According to MACE-MPA-0 (machine-learned potential), TaNbN2 in Cm has a mean atomic volume of 10.9 Å3/atom.

According to r2SCAN meta-GGA, PbCdSSe in #156 has a min. optical phonon freq. at Γ (imag. as negative) of 19.70 cm^-1.

According to HSE06@PBE, a 2D slab of Bi₂Te₃ (+2% uniaxial strain along a shortest lattice vector) has a calculated lowest direct band-gap energy E_dir of 1.720 eV.

In the lab, GaP0.75As0.25 (alloy, F-43m) shows a band gap of 2.12 eV (300 K, indirect, single-crystal epitaxial film, optical measurement). According to HSE06 hybrid DFT, Ga₄P₃As in #115 (on the lattice of In4P3As) has a calculated band gap of 0.18 eV.

At the GGA-PBEsol level, Se in #221 (+3.6% biaxial strain in the (001) plane, other dimensions held) (remark: doubtful) shows an average band velocity magnitude at EF of 14.90 10⁵ m/s and an energy difference ΔE with respect to the unstrained lattice of 31.36 meV per atom.

According to vdW-DF-cx, Fe₃Ir in #65 (at 4 GPa) has a N(E) within ~0.2 eV of EF of 0.956 states/eV per atom, an average band velocity magnitude at EF of 3.158 10⁵ m/s, a spin polarization ratio near the Fermi energy of -7.47 % and a maximum local spin moment of 2.670 Bohr magnetons.

As measured, MgGeO3 (phase not stated) has a formation enthalpy of -1208.3 kJ/mol (298 K). According to GGA-PBE, MgGeO₃ in #15 has a ΔHf of -2.14 eV per atom.

Measurements on WO3 (P21/c) find a density of 7.16 g/cm³ (specific gravity). According to r2SCAN meta-GGA, WO₃ in #61 has a unit cell dimension b of 7.698 Å, a c-axis lattice parameter of 7.657 Å and a mass per unit volume of 7.021 g/cc.